Calculated properties

| compound | space group | case | functional | remark | result |
|---|---|---|---|---|---|
| MgHg2S3 | Cmc21, #36 | sulfur on the mercury site, at the chemical potential limit most favorable to the defect | r2SCAN+rVV10 with HSE06 band edges | further charges may be stable | formation energy with Fermi level in mid gap 1.83 eV |
| Sc2Mo3O12 | Pbcn, #60 | niobium on the molybdenum site, Wyckoff position 8d at (0.14, 0.4, 0.38) | r2SCAN with HSE06 band edges | further charges may be stable | transition level above valence band (+2/-1) 1.38 eV; transition level below conduction band (+2/-1) 3.76 eV |